Computed values

formula, space group, system, theory, result
CuAgCo, No. 44, -, DFT (PBEsol), longest Cu bond length in the first coordination shell 2.923 angstrom
CuCoNb, No. 74, +0.8% biaxial strain in the (001) plane, DFT (PBEsol), longest Cu bond length in the first coordination shell 2.384 angstrom; out-of-plane strain ε⊥ for the (001) orientation -0.829 %
CuNiHf2, No. 38, -, DFT (PBEsol), longest Cu bond length in the first coordination shell 2.735 angstrom
Cu3CSe, No. 47, +0.5% uniaxial strain along [100], DFT (PBE), longest Cu bond length in the first coordination shell 2.003 angstrom; mean lateral strain ε_lat -0.132 %
AlScCu2O4, No. 12, -1% uniaxial strain along [010], DFT (r2SCAN), longest Cu bond length in the first coordination shell 1.846 angstrom; mean lateral strain ε_lat 0.193 %
CoNiCu, Imm2, +1.5% biaxial strain in the (100) plane, DFT (PBEsol), longest Cu bond length in the first coordination shell 2.513 angstrom; out-of-plane strain ε⊥ for the (100) orientation -0.968 %
SnNiCu2, No. 38, -, DFT (PBEsol), longest Cu bond length in the first coordination shell 2.921 angstrom
SnFeCu2S4, No. 42, +3% biaxial strain in the (100) plane, DFT-LDA, longest Cu bond length in the first coordination shell 2.278 angstrom; out-of-plane strain ε⊥ for the (100) orientation -2.918 %
SnCuNi2, No. 38, at 6 GPa, DFT (PBE), longest Cu bond length in the first coordination shell 2.822 angstrom; ΔV/V -3.670 %
Cu4AuPd3, No. 25, -2% uniaxial strain along [001], DFT (PBEsol), longest Cu bond length in the first coordination shell 2.718 angstrom
orthorhombic Cu3LaBa2O7, -, -, DFT (PBEsol), longest Cu bond length in the first coordination shell 2.146 angstrom
InCuAg, No. 8, +1% biaxial strain in the (001) plane, DFT (PBEsol), longest Cu bond length in the first coordination shell 3.465 angstrom; out-of-plane strain ε⊥ for the (001) orientation -1.540 %
LaCu4Ni, Cmmm, -2% biaxial strain in the (001) plane, DFT (PBEsol), longest Cu bond length in the first coordination shell 2.494 angstrom; out-of-plane strain ε⊥ for the (001) orientation 1.705 %
Sn2InCuAg4, No. 6, -1% biaxial strain in the (010) plane, DFT (r2SCAN), longest Cu bond length in the first coordination shell 3.418 angstrom; out-of-plane strain ε⊥ for the (010) orientation 1.113 %
Sn2Cu2AgPd3, No. 6, +0.8% biaxial strain in the (001) plane, DFT (PBE), longest Cu bond length in the first coordination shell 3.266 angstrom; out-of-plane strain ε⊥ for the (001) orientation -0.921 %
Sn3Cu12Sb, No. 25, -1.5% biaxial strain in the (001) plane, DFT (r2SCAN), longest Cu bond length in the first coordination shell 3.125 angstrom; out-of-plane strain ε⊥ for the (001) orientation 2.055 %